Within r²SCAN, ZnTe is found to have a Zn–Te distance to the 4 nearest Te neighbors of 2.65 angstrom and a Zn–Te bond-stretching stiffness for each of the 4 Te atoms closest to Zn of 3.4 eV/Å².